We ran HISS+SOC on ordered Sn0.75Si0.25O2 (Cmmm, orthorhombic) and found that its calculated smallest direct gap is 4.804 eV.